Relaxed structures from a DFT study of interstitial Ti in InAl3As4 (P-43m)

They can include metastable forms and reference structures, such as a clean host or a free molecule. Learned potentials proposed many of the starting structures, and made any amorphous part.

A periodic cell (Al36As48In12Ti, charge +2, atomic moments summing to 1.5 μB), relaxed in r2SCAN:
97
Lattice="5.7807 11.5614 5.7807 5.7807 5.7807 -11.5614 -5.7807 11.5614 -5.7807" pbc="T T T"
As 1.503 18.849 -15.824
Al 0.029 14.469 -14.477
Al 2.9 23.112 -14.423
As 1.515 15.839 -13.065
Al 2.9 8.657 -11.559
In 0.017 11.534 -11.55
Al 2.898 14.443 -11.572
In -0.026 17.33 -11.594
Al 3.029 20.092 -11.629
As 4.291 10.051 -10.057
As 1.496 13.076 -10.07
As -1.498 15.841 -10.053
As 4.277 15.862 -10.089
As 1.508 18.843 -10.058
As 4.287 21.612 -10.065
Ti 1.431 21.685 -10.129
As 7.286 13.044 -10.038
Al 0.009 8.656 -8.666
Al 5.775 8.656 -8.655
Al 2.841 11.521 -8.725
Al -0.007 14.443 -8.669
Al 5.804 14.498 -8.72
Al 2.917 17.334 -8.651
Al 8.679 17.326 -8.659
Al 5.798 20.201 -8.649
Al -0.058 20.087 -8.53
Al 3.023 23.18 -8.546
As 4.128 13.205 -7.438
As 4.26 7.277 -7.306
As 1.512 10.049 -7.274
As -1.513 13.067 -7.291
As 7.287 15.82 -7.273
As 1.477 15.862 -7.292
As 4.285 18.838 -7.282
As 1.505 21.611 -7.278
As 7.294 21.608 -7.289
As 7.27 10.059 -7.193
As 4.332 24.696 -7.234
In 5.587 11.779 -5.985
Al 2.87 2.909 -5.756
Al 2.914 8.657 -5.788
In -0.004 11.563 -5.788
Al -2.896 14.439 -5.78
Al 8.684 14.421 -5.79
Al 2.845 14.498 -5.764
In 5.799 17.339 -5.768
In 11.552 17.346 -5.781
Al 2.92 20.2 -5.767
In -0.001 17.334 -5.735
As 1.524 7.288 -4.282
As -1.493 10.04 -4.292
As 4.379 10.062 -4.296
As 1.53 13.045 -4.28
As 7.281 12.981 -4.285
As -1.517 15.82 -4.261
As 4.294 15.82 -4.281
As 10.05 15.818 -4.287
As 1.519 18.844 -4.263
As 7.298 18.846 -4.269
As 4.28 21.608 -4.272
Al 2.857 5.743 -2.904
Al 0.006 8.659 -2.901
Al -2.899 11.524 -2.929
Al 2.925 11.55 -2.886
Al 5.777 14.423 -2.882
Al 0.039 14.46 -2.916
Al 2.909 17.326 -2.888
Al 8.664 17.316 -2.904
Al 0.019 20.241 -2.888
Al 2.893 23.106 -2.884
As -1.443 13.007 -1.592
As 1.495 4.258 -1.499
As -1.506 7.287 -1.519
As 1.526 10.04 -1.523
As 4.263 13.071 -1.505
As 1.512 15.831 -1.502
As 7.281 15.819 -1.517
As 4.272 18.845 -1.516
As -1.5 18.851 -1.523
As 1.506 21.618 -1.492
As 4.193 7.225 -1.446
In -0.002 5.782 -0.011
Al 2.869 8.679 0.036
In 0.05 11.555 -0.008
In 5.757 11.588 0.015
Al 2.898 14.46 0.014
In 5.787 17.347 -0.014
In 0.021 17.369 -0.03
Al 2.895 20.221 -0.006
As 4.286 10.05 1.506
As 1.522 13.064 1.512
As 7.295 13.055 1.512
As 4.295 15.838 1.501
As 1.518 18.835 1.508
Al 5.779 14.439 2.89
Al 2.902 17.325 2.887
As 4.269 13.064 4.266

A periodic cell (Al36As48In12Ti, atomic moments summing to 2.3 μB), relaxed in r2SCAN:
97
Lattice="5.7807 11.5614 5.7807 5.7807 5.7807 -11.5614 -5.7807 11.5614 -5.7807" pbc="T T T"
As 1.511 15.82 -13.073
Al 2.895 14.436 -11.565
In 0.006 17.324 -11.57
Al 2.89 20.204 -11.564
In 5.764 23.116 -11.53
As 4.277 10.029 -10.068
As 1.516 13.046 -10.063
As -1.497 15.819 -10.064
As 4.278 15.83 -10.061
As 1.517 18.828 -10.055
As 7.28 18.825 -10.054
As 4.266 21.59 -10.048
Al 5.79 8.652 -8.678
Al 2.926 11.561 -8.688
Al 0.006 14.424 -8.685
Al 5.775 14.396 -8.724
Al 2.888 17.312 -8.664
Al -0.012 20.197 -8.699
Al 5.783 20.208 -8.662
Al 2.902 23.125 -8.7
Al 5.79 25.998 -8.675
Al 0.096 8.753 -8.577
As 7.406 15.721 -7.409
As 1.453 21.661 -7.355
As 4.274 7.27 -7.307
As 7.298 10.037 -7.295
As -1.507 13.055 -7.302
As 4.288 13.069 -7.29
As 1.511 15.807 -7.3
As 4.268 18.83 -7.26
As 7.297 21.602 -7.308
As 4.284 24.607 -7.295
As 1.571 10.103 -7.232
In 5.951 17.162 -5.943
Al 2.79 20.313 -5.869
Al 2.918 8.638 -5.766
In 5.791 11.536 -5.793
In -0.006 11.58 -5.756
Al -2.889 14.427 -5.786
Al 2.901 14.449 -5.783
Al 8.718 14.396 -5.775
In 0.006 17.308 -5.807
Al 8.657 20.216 -5.789
In 5.803 23.097 -5.797
Al 2.907 25.986 -5.782
As 1.515 7.268 -4.277
As -1.497 10.038 -4.279
As 4.279 10.048 -4.279
As -4.268 13.051 -4.276
As 1.524 13.075 -4.266
As 7.287 13.064 -4.293
As -1.501 15.82 -4.29
As 10.063 15.825 -4.283
As 4.282 15.868 -4.284
As 1.511 18.837 -4.28
Ti 4.341 18.769 -4.341
As 7.266 18.828 -4.272
As 4.272 21.603 -4.273
Al 2.898 5.752 -2.898
Al 0.011 8.65 -2.897
Al -2.89 11.534 -2.898
Al 2.892 11.543 -2.896
Al -0.019 14.416 -2.903
Al 5.787 14.448 -2.909
Al -2.888 17.308 -2.907
Al 8.665 17.307 -2.892
Al 0.01 20.223 -2.894
Al 2.881 23.097 -2.88
Al 2.794 17.237 -2.8
As 1.516 4.254 -1.516
As -1.503 7.279 -1.513
As 4.276 7.27 -1.52
As 1.515 10.039 -1.517
As -1.516 13.047 -1.516
As 4.263 13.078 -1.529
As 1.452 15.774 -1.45
As 7.297 15.803 -1.511
As -1.493 18.816 -1.533
As 4.275 18.842 -1.512
As 1.507 21.597 -1.509
In 0.001 5.75 -0.02
Al 2.894 8.644 -0.015
In 0.003 11.539 -0.016
In 5.769 11.583 -0.008
Al 2.898 14.416 0.023
In 5.807 17.309 -0.006
Al 2.887 20.226 0
In 0.009 23.111 -0.002
As 1.518 7.252 1.48
As 4.293 10.037 1.475
As 7.301 13.051 1.503
As 4.287 15.82 1.501
As 1.519 18.837 1.507
Al 2.94 11.561 2.844
Al 5.795 14.431 2.887
Al 2.908 17.325 2.881
As 4.278 13.06 4.272

A periodic cell (Al36As48In12Ti, charge -1, atomic moments summing to 1.2 μB), relaxed in r2SCAN:
97
Lattice="5.7807 11.5614 5.7807 5.7807 5.7807 -11.5614 -5.7807 11.5614 -5.7807" pbc="T T T"
Al 2.897 23.107 -14.431
Al 2.824 17.249 -14.35
As 4.249 18.879 -13.075
As 4.267 24.642 -13.069
As 1.454 15.792 -13.01
Al 2.878 20.232 -11.571
In 5.774 11.579 -11.547
Al 2.903 14.426 -11.548
In -0.015 17.346 -11.528
In 5.756 23.131 -11.549
As 4.298 10.032 -10.064
As 1.512 13.055 -10.05
As 4.284 15.831 -10.062
As 1.511 18.857 -10.051
As 4.264 21.607 -10.058
As -1.51 15.817 -10.043
Al 5.807 8.665 -8.655
Al -2.867 11.548 -8.669
Al 2.937 11.561 -8.705
Al 0.009 14.439 -8.655
Al 5.795 14.442 -8.683
Al 2.896 17.336 -8.684
Al -0.003 20.214 -8.662
Al 5.78 20.223 -8.681
Al 2.885 23.103 -8.669
Al 5.77 25.987 -8.679
As 1.6 9.958 -7.384
As 4.285 7.274 -7.296
As 7.274 10.071 -7.27
As -1.534 13.105 -7.309
As 4.279 13.078 -7.307
As 1.519 15.835 -7.298
As 7.292 15.829 -7.295
As 4.273 18.844 -7.303
As 1.502 21.604 -7.282
As 7.289 21.608 -7.289
As 4.264 24.619 -7.29
In 0.142 11.426 -5.925
Al -2.935 14.521 -5.862
In 0.002 5.787 -5.787
Al 2.93 8.632 -5.764
Al -2.883 8.675 -5.771
In -5.746 11.564 -5.773
In 5.764 11.571 -5.777
Al 2.884 14.432 -5.791
Al 8.676 14.451 -5.777
In -0.003 17.309 -5.779
In 5.778 17.326 -5.799
Al 2.888 20.204 -5.783
Al 8.684 20.217 -5.787
In 5.783 23.116 -5.781
Al 2.888 26 -5.775
Ti -1.423 12.967 -4.355
As 1.506 7.291 -4.27
As 4.277 10.051 -4.268
As -4.24 13.076 -4.255
As 1.517 13.121 -4.253
As 7.292 13.065 -4.271
As -1.53 15.831 -4.256
As 4.275 15.826 -4.295
As 10.069 15.836 -4.28
As 1.496 18.837 -4.277
As 7.301 18.819 -4.295
As 4.275 21.597 -4.29
As -1.557 10.054 -4.23
Al 2.898 5.777 -2.897
Al -0.008 8.684 -2.889
Al 2.879 11.567 -2.912
Al 5.774 14.443 -2.899
Al 2.911 17.338 -2.914
Al 8.679 17.322 -2.891
Al 0 20.227 -2.892
Al 5.773 20.183 -2.938
Al 0.058 14.524 -2.822
As 1.459 4.305 -1.541
As -1.506 7.288 -1.514
As 4.272 7.275 -1.502
As 1.512 10.059 -1.514
As 4.272 13.059 -1.518
As 7.282 15.828 -1.505
As 1.54 15.876 -1.467
As 4.271 18.851 -1.516
As 1.516 21.608 -1.513
Al 2.89 8.659 -0.006
In -0.015 11.563 -0.026
In 5.775 11.552 -0.005
Al 2.905 14.431 0.009
As 1.525 7.28 1.512
As 4.277 10.046 1.497
As 7.292 13.043 1.505
As 1.503 13.059 1.501
As 4.282 15.834 1.498
As 1.512 18.843 1.507
Al 2.895 11.546 2.877
Al 5.772 14.424 2.867
Al 2.895 17.331 2.889
As 4.279 13.051 4.267

A periodic cell (Al36As48In12Ti, charge +1, atomic moments summing to 2.1 μB), relaxed in r2SCAN:
97
Lattice="5.7807 11.5614 5.7807 5.7807 5.7807 -11.5614 -5.7807 11.5614 -5.7807" pbc="T T T"
As 1.507 18.842 -15.832
Al 2.881 17.323 -14.454
As 4.257 13.065 -13.081
As 1.497 15.822 -13.069
As 4.257 18.837 -13.068
As 4.264 24.632 -13.07
Al 2.926 8.701 -11.579
Al 2.871 14.428 -11.564
In -0.021 17.318 -11.578
Al 2.9 20.247 -11.575
In 5.776 23.125 -11.56
As 4.291 10.07 -10.054
As 1.496 13.053 -10.062
As -1.511 15.822 -10.061
As 4.269 15.823 -10.064
As 1.45 18.897 -10.108
As 4.282 21.605 -10.053
As 7.284 24.619 -10.054
Al 5.862 14.345 -8.773
Al 2.787 17.409 -8.771
Al 5.787 8.666 -8.673
Al 2.874 11.554 -8.685
Al -0.007 14.427 -8.686
Al 8.654 17.331 -8.674
Al 5.784 20.21 -8.674
Al 2.892 23.101 -8.667
Al 5.775 25.998 -8.678
Al 2.926 5.747 -8.632
Al -0.021 8.702 -8.63
As 4.276 7.297 -7.282
As 1.506 10.07 -7.266
As 7.278 10.061 -7.285
As -1.523 13.065 -7.3
As 4.261 13.066 -7.297
As 1.494 15.822 -7.289
As 7.246 15.827 -7.287
As 4.261 18.813 -7.298
As 1.507 21.605 -7.277
As 7.276 21.607 -7.286
As 4.261 24.626 -7.297
Ti 4.327 15.889 -7.229
In -0.005 5.784 -5.779
Al 2.885 8.665 -5.77
In -0.039 11.552 -5.788
In 5.789 11.57 -5.768
Al -2.897 14.441 -5.783
Al 8.658 14.442 -5.776
In 0 17.356 -5.769
Al 2.885 20.209 -5.773
In 5.765 23.118 -5.794
Al 2.785 14.345 -5.695
In 5.929 17.502 -5.632
As 1.507 7.28 -4.268
As -1.518 10.039 -4.278
As 4.272 10.062 -4.28
As 7.295 13.061 -4.264
As -1.498 15.823 -4.287
As 4.273 15.828 -4.314
As 10.057 15.831 -4.286
As 1.502 18.849 -4.262
As 4.273 21.608 -4.284
As 1.448 13.007 -4.209
As 7.389 18.943 -4.168
Al 2.885 5.761 -2.894
Al -0.006 8.661 -2.894
Al 5.763 8.686 -2.877
Al 2.896 11.531 -2.862
Al 5.782 14.442 -2.901
Al -0.02 14.458 -2.864
Al -2.866 17.311 -2.88
Al 2.884 17.33 -2.904
Al -0.007 20.234 -2.885
Al 2.88 23.104 -2.895
As 1.5 4.258 -1.514
As 4.271 7.276 -1.519
As 1.491 10.042 -1.495
As 4.27 13.07 -1.513
As 1.503 15.839 -1.505
As 7.273 15.83 -1.502
As 4.261 18.838 -1.514
As 1.498 21.611 -1.501
In -0.002 0.004 -0.004
In -0.011 5.771 -0.036
Al 2.913 8.677 -0.015
In 0.007 11.575 0.004
In 5.781 11.564 -0.002
Al 8.661 14.436 -0.002
Al 2.893 14.454 -0.003
Al 2.879 20.218 -0.001
As 1.569 7.226 1.452
As 4.273 10.06 1.506
As 1.515 13.068 1.505
As 7.286 13.057 1.507
As 4.277 15.831 1.5
Al 5.777 14.438 2.881
Al 2.882 17.324 2.883
As 4.263 13.059 4.263

A periodic cell (Al36As48In12Ti, charge +3, atomic moments summing to 0.8 μB), relaxed in r2SCAN:
97
Lattice="5.7807 11.5614 5.7807 5.7807 5.7807 -11.5614 -5.7807 11.5614 -5.7807" pbc="T T T"
Ti 2.857 20.261 -14.455
Al 2.899 17.195 -14.42
As 1.475 15.809 -13.036
In 0.004 11.579 -11.566
Al 2.902 14.441 -11.557
In -0.004 17.357 -11.56
Al 2.914 20.211 -11.404
As 4.243 10.099 -10.087
As 1.512 13.079 -10.056
As -1.499 15.844 -10.067
As 4.278 15.848 -10.065
As 1.493 18.822 -10.015
As 4.312 21.642 -10.031
Al -0.001 8.68 -8.673
Al 5.625 8.682 -8.686
Al 2.86 11.566 -8.664
Al 0.004 14.463 -8.693
Al 5.799 14.485 -8.663
Al 2.922 17.339 -8.65
Al 5.781 25.991 -8.676
Al 5.797 20.234 -8.643
Al 0.02 20.253 -8.65
Al 2.899 23.115 -8.642
As 4.242 7.279 -7.274
As 1.492 10.068 -7.279
As -1.495 13.071 -7.312
As 4.263 13.095 -7.324
As 1.528 15.811 -7.294
As 7.292 15.857 -7.278
As 4.279 18.86 -7.281
As 1.512 21.624 -7.267
As 7.286 21.636 -7.282
As 4.273 24.639 -7.287
As 7.255 10.1 -7.232
Al -2.875 14.506 -5.913
In 0.132 17.477 -5.897
Al 2.893 2.897 -5.786
In 0.007 5.796 -5.789
Al 2.867 8.686 -5.78
In 0.001 11.585 -5.781
Al 2.916 14.467 -5.764
Al 8.672 14.475 -5.785
In 5.788 17.362 -5.777
Al 8.644 20.238 -5.783
Al 2.914 20.251 -5.773
In 5.677 11.706 -5.667
As 1.51 7.297 -4.275
As -1.481 10.043 -4.298
As 4.285 10.034 -4.276
As -4.307 13.028 -4.31
As 1.544 13.049 -4.283
As 7.332 13.087 -4.253
As 4.3 15.844 -4.277
As 10.06 15.84 -4.256
As -1.404 15.878 -4.328
As 7.288 18.862 -4.27
As 4.293 21.633 -4.279
As 1.541 18.867 -4.244
Al 2.901 5.788 -2.918
Al 0.004 8.658 -2.889
Al 2.925 11.563 -2.88
Al 0.138 14.478 -2.901
Al 5.793 14.467 -2.879
Al 2.926 17.336 -2.886
Al 8.646 17.341 -2.899
Al 0.012 20.255 -2.903
Al 2.896 23.129 -2.918
As 1.483 4.319 -1.534
As -1.514 7.295 -1.518
As 4.254 7.311 -1.525
As 1.531 10.046 -1.533
As -1.462 13.025 -1.467
As 4.289 13.077 -1.512
As 7.291 15.845 -1.5
As 1.541 15.857 -1.476
As -1.481 18.88 -1.496
As 4.282 18.86 -1.511
As 1.545 21.613 -1.517
In -0.008 5.81 -0.012
Al 2.917 8.697 0.007
In 5.793 11.583 0.001
Al 2.932 14.457 0.008
In 0.016 17.359 0.002
Al 2.895 20.213 0.002
In 0.138 11.497 0.086
As 1.495 7.32 1.483
As 4.294 10.075 1.502
As 1.545 13.103 1.532
As 7.299 13.082 1.504
As 4.293 15.858 1.499
As 1.516 18.849 1.511
Al 2.919 5.916 2.856
Al 2.904 11.558 2.895
Al 5.788 14.46 2.862
Al 2.895 17.333 2.887
As 4.262 13.114 4.254
In 5.679 11.471 5.653

A periodic cell (Al36As48In12Ti, charge +2, atomic moments summing to 1.5 μB), relaxed in r2SCAN:
97
Lattice="5.7807 11.5614 5.7807 5.7807 5.7807 -11.5614 -5.7807 11.5614 -5.7807" pbc="T T T"
As 1.51 18.841 -15.825
Al 2.873 17.325 -14.432
As 4.272 13.087 -13.059
As 1.488 15.83 -13.067
As 4.258 24.633 -13.071
As 4.273 18.835 -12.979
Al 2.877 14.472 -11.567
In -0.035 17.322 -11.59
Al 2.751 20.37 -11.62
Al 2.913 8.647 -11.534
In -0.024 11.605 -11.533
As 4.274 10.065 -10.059
As 7.271 13.079 -10.058
As -1.51 15.83 -10.058
As 4.288 15.923 -10.071
As 1.505 18.839 -10.057
Ti 4.349 18.781 -10.127
As 7.196 18.83 -10.063
As 4.283 21.625 -10.064
As 1.525 13.085 -10.043
As 7.285 24.632 -10.046
Al 5.752 8.648 -8.698
Al -0.006 8.669 -8.664
Al 2.882 11.548 -8.665
Al -0.034 14.422 -8.681
Al 5.786 14.474 -8.66
Al 8.651 17.322 -8.662
Al 5.766 26.007 -8.678
Al 2.862 23.113 -8.646
Al 2.761 17.264 -8.539
Al 5.844 20.37 -8.532
As 7.22 10.115 -7.357
As 4.256 7.291 -7.298
As 1.497 10.054 -7.281
As -1.53 13.061 -7.291
As 4.256 13.089 -7.307
As 7.287 15.828 -7.274
As 4.272 18.847 -7.286
As 10.036 18.846 -7.303
As 1.483 21.626 -7.269
As 4.259 24.628 -7.301
As 1.438 15.764 -7.216
As 7.349 21.682 -7.213
Al -2.901 8.678 -5.777
Al 2.877 8.662 -5.785
In -0.011 11.566 -5.79
In 5.764 11.606 -5.78
Al -2.903 14.443 -5.781
Al 8.675 14.448 -5.765
In 5.805 17.317 -5.754
Al 2.865 20.256 -5.774
Al 2.897 14.426 -5.742
In -0.017 17.352 -5.739
As 1.503 7.253 -4.297
As 4.298 10.044 -4.304
As -1.51 10.068 -4.272
As 1.486 13.057 -4.256
As 7.291 13.062 -4.265
As -1.513 15.815 -4.264
As 4.268 15.84 -4.267
As 10.057 15.838 -4.279
As 7.284 18.85 -4.263
As 1.508 18.859 -4.27
As 4.277 21.612 -4.281
Al -0.024 8.618 -2.951
Al -2.868 5.8 -2.902
Al 2.878 5.759 -2.893
Al 5.781 8.688 -2.869
Al 2.941 11.575 -2.938
Al 0 14.456 -2.86
Al 5.78 14.452 -2.885
Al 8.663 17.322 -2.891
Al 2.894 17.354 -2.886
Al -0.003 20.239 -2.881
Al 2.879 23.106 -2.891
As 1.643 9.913 -1.645
As 1.495 4.265 -1.505
As 4.288 7.259 -1.523
As 4.256 13.077 -1.504
As 1.507 15.843 -1.511
As 7.28 15.826 -1.507
As 4.263 18.861 -1.502
As 1.497 21.617 -1.502
In 0.197 11.359 -0.204
In -0.001 5.778 -0.008
Al 2.943 8.618 0.021
In 5.77 11.588 0.013
Al 8.661 14.445 -0.003
Al 2.861 14.457 -0.003
In 5.76 17.322 -0.021
In 0.027 17.372 -0.032
As 4.272 10.061 1.501
As 7.292 13.069 1.514
As 4.259 15.821 1.502
Al 2.9 5.799 2.865
Al 5.774 14.443 2.887
In 5.775 11.562 5.776

A periodic cell (Al18As24In6Ti, charge +2, atomic moments summing to 1.4 μB), relaxed in r2SCAN:
49
Lattice="-5.7807 -5.7807 5.7807 -5.7807 5.7807 5.7807 -5.7807 0 -11.5614" pbc="T T T"
Al -8.638 -0.066 -8.632
As -7.333 1.511 -7.292
Al -8.722 -2.915 -5.792
In -5.852 -0.012 -5.806
Al -8.716 2.867 -5.778
As -10.097 -4.282 -4.277
As -7.327 -1.523 -4.307
As -10.105 1.501 -4.274
Al -8.764 -0.069 -2.966
Al -5.824 2.887 -2.974
Al -11.597 -2.908 -2.898
Al -5.849 -2.895 -2.914
Al -2.979 0.031 -2.86
Al -11.619 2.861 -2.888
As -7.37 -4.257 -1.542
As -4.298 -1.556 -1.535
As -10.109 -1.507 -1.507
As -13.122 1.489 -1.51
As -7.371 1.463 -1.514
As -10.129 4.278 -1.527
Al -8.743 -2.898 -0.018
In -5.827 -0.163 -0.006
In -11.628 -0.018 -0.022
In -0.024 -0.01 0.015
Al -8.839 2.861 -0.028
Ti -5.816 2.879 -0.005
As -10.111 -4.301 1.477
As -7.354 -1.561 1.52
As -13.126 -1.512 1.494
As -10.134 1.48 1.507
As -4.311 1.461 1.539
As -7.313 4.296 1.487
Al -8.66 0.041 2.833
Al -5.812 -2.897 2.907
Al -14.511 -0.018 2.875
Al -5.803 2.86 3.01
As -10.071 -1.469 4.232
As -7.31 -4.304 4.272
As -4.316 -1.509 4.273
As -7.335 1.48 4.307
As -4.302 4.275 4.296
In -11.579 0.177 5.744
Al -8.637 -2.893 5.767
In -5.806 -0.025 5.793
Al -8.701 2.887 5.795
As -7.322 -1.515 7.292
As -10.067 1.523 7.316
As -7.306 4.258 7.27
Al -8.707 -0.023 8.675

A periodic cell (Al18As24In6Ti, charge +2, atomic moments summing to 1.4 μB), relaxed in r2SCAN:
49
Lattice="-5.7807 -5.7807 5.7807 -5.7807 5.7807 5.7807 -5.7807 0 -11.5614" pbc="T T T"
As -7.271 -1.476 -10.028
As -10.052 -1.475 -7.285
As -7.309 1.515 -7.256
In -5.648 0.103 -5.877
Al -8.642 -2.841 -5.843
In -11.549 0.015 -5.782
Al -8.677 2.912 -5.762
As -10.125 -4.316 -4.307
As -7.188 -1.396 -4.347
As -10.068 1.536 -4.281
Al -11.679 -2.884 -2.907
Ti -8.646 -2.875 -2.879
Al -14.441 0.028 -2.875
Al -2.863 0.015 -2.87
Al -8.62 0.141 -2.904
Al -11.555 2.909 -2.891
As -15.797 -1.508 -1.521
As -4.235 -1.48 -1.475
As -10.076 -1.443 -1.453
As -13.047 1.524 -1.502
As -7.239 1.536 -1.459
As -10.031 4.244 -1.494
As -7.209 -4.329 -1.391
In -5.737 0.012 0.018
Al -8.628 2.912 0.028
Al -8.611 -2.89 0.14
In -11.61 0.1 0.099
As -13.038 -1.516 1.509
As -7.237 -1.456 1.544
As -10.009 1.529 1.532
As -4.258 1.526 1.514
As -7.264 4.302 1.526
As -10.048 -4.26 1.555
Al -11.546 -2.867 2.925
Al -5.761 -2.874 2.909
Al -14.415 -0.075 2.916
Al -8.63 0.03 2.923
Al -2.892 0.021 2.891
Al -11.474 2.929 2.909
Al -5.763 2.891 2.897
As -7.275 -4.243 4.279
As -10.004 -1.505 4.264
As -7.261 1.531 4.299
In -5.84 5.699 5.677
Al -8.656 -2.887 5.797
Al -8.635 2.909 5.797
In -11.399 -0.079 5.887
As -7.298 -1.454 7.274
As -10.017 1.553 7.319

A periodic cell (Al36As48In12Ti, charge +1, atomic moments summing to 2.1 μB), relaxed in r2SCAN:
97
Lattice="5.7807 11.5614 5.7807 5.7807 5.7807 -11.5614 -5.7807 11.5614 -5.7807" pbc="T T T"
As 1.511 15.823 -13.075
Al 2.894 14.43 -11.579
In 0.005 17.334 -11.579
In 5.771 17.369 -11.565
In 5.771 5.805 -11.546
Al 2.907 20.202 -11.544
As 4.289 10.04 -10.079
As 1.519 13.032 -10.082
As -1.497 15.829 -10.07
As 4.299 15.813 -10.087
As 1.51 18.825 -10.054
As 4.295 21.607 -10.071
Al 5.765 8.637 -8.687
Al 2.895 11.526 -8.689
Al -2.859 11.558 -8.693
Al -0.007 14.399 -8.726
Al 5.791 14.448 -8.666
Al 2.942 17.337 -8.715
Al 8.666 17.32 -8.664
Al 0.012 20.217 -8.665
Al 5.794 20.217 -8.679
Al 2.912 23.109 -8.684
Al 5.791 25.997 -8.681
Al 8.58 11.46 -8.577
As 1.617 15.717 -7.397
As 4.265 7.265 -7.302
As 1.512 10.04 -7.29
As 4.286 13.035 -7.313
As -1.499 13.068 -7.296
As 7.286 15.824 -7.287
As 4.276 18.843 -7.297
As 1.52 21.607 -7.308
As 7.293 21.597 -7.296
As 4.278 24.624 -7.3
As 7.232 9.99 -7.23
In 0.168 17.181 -5.951
Al -2.862 8.64 -5.772
Al 2.894 8.65 -5.789
In 0.009 11.551 -5.797
In 5.77 11.565 -5.754
Al 2.943 14.4 -5.772
Al -2.885 14.454 -5.791
Al 8.666 14.452 -5.785
In 5.787 17.345 -5.786
Al 2.883 20.222 -5.795
Al 8.673 20.213 -5.791
In 5.781 23.101 -5.807
Al 2.895 25.999 -5.79
As 1.52 7.267 -4.277
As -1.494 10.048 -4.29
As 4.278 10.029 -4.275
As -4.253 13.069 -4.273
As 1.511 13.061 -4.288
As 7.303 13.06 -4.275
As 4.289 15.829 -4.287
As 10.068 15.82 -4.287
As -1.496 15.863 -4.286
Ti -1.437 18.777 -4.345
As 1.488 18.836 -4.278
As 7.297 18.835 -4.278
As 4.283 21.593 -4.293
Al 2.893 5.753 -2.889
Al -0.011 8.64 -2.921
Al -2.885 11.539 -2.898
Al 2.907 11.559 -2.916
Al 5.79 14.439 -2.894
Al 0.013 14.453 -2.898
Al 2.888 17.312 -2.894
Al 8.671 17.313 -2.902
Al 5.791 20.218 -2.9
Al 0.095 20.319 -2.801
As 1.451 10.097 -1.567
As 1.506 4.254 -1.518
As -1.506 7.27 -1.524
As 4.273 7.278 -1.487
As 4.282 13.05 -1.518
As -1.511 13.072 -1.532
As 1.517 15.811 -1.508
As 7.289 15.821 -1.511
As -1.511 18.848 -1.518
As 4.275 18.834 -1.531
As 1.566 21.663 -1.451
Al 2.8 8.759 -0.088
In 0.007 5.763 -0.023
In 5.806 11.547 -0.024
Al 2.91 14.431 -0.004
In 0.022 17.322 -0.016
In 5.788 17.332 -0.014
As 1.517 7.28 1.509
As 4.281 10.046 1.501
As 7.298 13.049 1.497
As 1.524 13.053 1.502
As 4.29 15.823 1.49
As 1.515 18.83 1.499
Al 5.787 14.432 2.872
Al 2.897 17.313 2.878
As 4.274 13.06 4.254

A periodic cell (Al18As24In6Ti, charge +3, atomic moments summing to 0.8 μB), relaxed in r2SCAN with forces of up to 0.14 eV/Å left:
49
Lattice="-5.7807 -5.7807 5.7807 -5.7807 5.7807 5.7807 -5.7807 0 -11.5614" pbc="T T T"
As -7.321 -1.511 -10.01
Al -8.638 0.036 -8.622
As -9.977 -1.422 -7.157
As -7.255 1.515 -7.217
As -10.042 4.244 -7.231
In -5.769 -0.061 -5.782
Al -8.646 -2.906 -5.709
In -11.57 0.036 -5.706
Al -8.65 2.886 -5.725
In -11.499 5.707 -5.695
As -10.051 -4.272 -4.219
As -7.266 -1.501 -4.21
As -10.053 1.531 -4.235
Al -11.594 -2.9 -2.874
Al -8.652 0.039 -2.881
Al -11.585 2.877 -2.862
Al -5.788 2.86 -2.886
Al -14.489 -0.028 -2.824
Al -2.96 -0.129 -2.703
As -10.134 -1.413 -1.557
As -13.11 1.515 -1.492
As -7.273 1.507 -1.459
As -10.064 4.241 -1.488
As -7.3 -4.296 -1.384
As -4.338 -1.58 -1.4
Al -8.8 -2.734 -0.096
In -11.604 0.038 0.027
In -5.761 0.03 0.033
Al -8.691 2.901 0.015
Ti -7.196 -4.351 1.486
As -9.975 -4.308 1.51
As -13.043 -1.494 1.547
As -7.267 -1.538 1.523
As -10.059 1.504 1.532
As -7.276 4.321 1.538
As -4.285 1.504 1.563
Al -14.476 -0.034 2.942
Al -8.653 0.03 2.897
Al -11.573 2.869 2.928
Al -5.771 2.898 2.967
Al -5.708 -2.734 3.115
As -9.921 -1.632 4.187
As -7.238 -4.313 4.318
As -7.299 1.502 4.319
In -11.408 -0.233 5.612
Al -8.683 2.866 5.845
Al -8.651 -2.922 5.852
As -7.31 -1.488 7.31
As -10.194 1.477 7.333

A periodic cell (Al18As24In6Ti, charge +1, atomic moments summing to 2.1 μB), relaxed in r2SCAN:
49
Lattice="-5.7807 -5.7807 5.7807 -5.7807 5.7807 5.7807 -5.7807 0 -11.5614" pbc="T T T"
Al -8.634 -0.023 -8.678
As -10.009 -1.51 -7.267
As -7.19 1.44 -7.33
As -10.024 4.259 -7.232
In -11.529 -0.005 -5.775
In -5.734 -0.035 -5.763
Al -8.533 2.782 -5.846
Al -8.649 -2.898 -5.746
As -10.014 -4.326 -4.261
As -13.027 -1.505 -4.253
As -7.25 -1.518 -4.256
As -10.012 1.496 -4.255
As -12.99 4.258 -4.257
Ti -10.073 4.325 -4.316
Al -11.506 -2.899 -2.9
Al -14.432 -0.024 -2.866
Al -8.616 -0.004 -2.864
Al -2.883 -0.02 -2.912
Al -5.75 2.866 -2.859
Al -11.599 2.781 -2.771
As -10.014 -1.517 -1.504
As -4.217 -1.511 -1.483
As -7.238 1.486 -1.483
As -9.99 4.25 -1.488
As -7.185 -4.219 -1.425
As -13.08 1.439 -1.425
Al -8.646 -2.874 0.033
In -11.499 -0.027 0.027
In -5.727 -0.008 0.014
Al -8.605 2.861 0.02
As -10.036 -4.279 1.508
As -13.026 -1.523 1.531
As -7.249 -1.489 1.515
As -10.012 1.499 1.519
As -4.239 1.504 1.53
As -7.241 4.265 1.526
Al -5.723 -2.858 2.873
Al -8.635 -0.002 2.908
Al -11.496 2.903 2.898
Al -5.75 2.877 2.925
Al -14.305 0.075 3.012
As -7.352 -4.172 4.19
As -10.032 -1.502 4.281
As -7.249 1.492 4.291
In -5.904 -5.639 5.64
Al -8.672 -2.857 5.818
In -11.501 -0.015 5.824
Al -8.609 2.878 5.792
As -9.999 1.508 7.308
